- CrB-type ScSi [Cmcm], (010) surface: r2SCAN (remark: on (010), next to Sc) barrier to splitting gaseous N2 in r2SCAN 0.37 eV
- La₃Cu₄Ge₄ [Immm]: r2SCAN shear modulus 53 GPa, Young's modulus 134 GPa
- Y5Ni2Bi [I4/mcm]: r2SCAN+rVV10 net magnetic moment 0.00 μB/atom
- Zr₂Co₂Zn [Immm]: BEEF-vdW density 7.56 g/cm³, energy above competing phases 10 meV/atom, states at Fermi level 1.01 per eV per atom
- Nb₃NiSi₃ [C2/m]: PBEsol density 6.97 g/cm³, energy above competing phases 42 meV/atom, states at Fermi level 0.53 per eV per atom
- Cu₂CoB₂O₆ [P2₁/c]: r2SCAN+U net magnetic moment 0.00 μB/atom
- KCu3Se2 [C2/m]: HSE06 calculated band gap 1.04 eV
- PbB4O7 [Pmn21]: r2SCAN shear modulus 128 GPa, Young's modulus 303 GPa
- Lu₂ReC₂ [Pnma]: a learned potential, on slabs that it relaxed and DFT didn't mean surface energy of the equilibrium shape, from slabs that a learned potential relaxed and DFT didn't 2.117 J/m², share of the equilibrium shape on its main form of face, from slabs that a learned potential relaxed and DFT didn't 32 %, flatness of the equilibrium shape, from slabs that a learned potential relaxed and DFT didn't 1.07, elongation of the equilibrium shape, from slabs that a learned potential relaxed and DFT didn't 1.07, sphericity of the equilibrium shape, from slabs that a learned potential relaxed and DFT didn't 0.92
- Nd₂IrCu [P2₁/m]: r2SCAN volume 23.3 Å³/atom
- Bi₄O₃(BO₃)₂ [P2₁/c]: r2SCAN+rVV10 calculated band gap 3.23 eV; vs experimental value: band gap = 3.02 eV
- Li3CoMn2O6 [C2]: r2SCAN+U calculated least direct gap 1.45 eV